Simulation summary

InGa2Te4 (I-42m), (101) surface, 16.3 Å film by vdW-DF3-opt1 -> computed band gap Eg 0.00 eV
rhombohedral La8As3PS4 (R-3m), neutral H interstitial, 32-atom cell, from the pure elements by r²SCAN -> formation enthalpy 0.20 eV
AgHg2InTe4 (I-42m), Bi substituting for Te, 1 in 16 by PBEsol (remark: doubtful) -> total spin moment ms of the cell 0.428 μB, largest atomic spin magnetic moment 0.073 μB
tetragonal Hf4CN3 (P4/mmm), neutral N-site vacancy (site 1 of 2), 32-atom cell, from the pure elements by PBEsol -> formation enthalpy 3.45 eV
silver tetrachloroaurate (AgAuCl4), neutral Cl-site vacancy (1-fold site) in a sheet, 36-atom cell by PBEsol -> E_vac − E_CBM 6.10 eV
ZrNiSi (P4/nmm), Pt substituting for Ni, 1 in 8 by HSE06 -> average DOS within approximately ±0.4 eV of the Fermi level 0.368 states/eV per atom
monoclinic Sn6Au2Pd (C2/m) by r²SCAN -> heat of formation -0.08 eV/atom
tetragonal Zn2CoFeHf8 (I4/mmm) by GAM -> net magnetic moment μ 0.09 μB/atom
Y3Pd12In (P4/mmm), neutral Y vacancy (site 1 of 2), 32-atom cell, from the pure elements by PBEsol -> formation enthalpy 5.54 eV
TiHfSi, (101)-oriented film, about 10 Å thick (on the ordered crystal's own axes), with Ta for the outermost Ti by PBEsol -> mean nearest-neighbour distance 2.635 Å, separation of the outermost nuclei along the surface normal 8.636 Å, separation between a replacement atom and the closest atom in the rest of the thin film 2.574 Å
monoclinic SrSbS2I (P21/m), (110) surface, 4.2 Å film by HISS (remark: doubtful: it includes the strain energy of another functional's geometry) -> surface energy γ 0.14 J/m²
V2NbTa2C5 (I4/mmm), (110) surface, 4.3 Å film by HSE06 (remark: doubtful: it includes the strain energy of another functional's geometry) -> surface energy γ 1.65 J/m²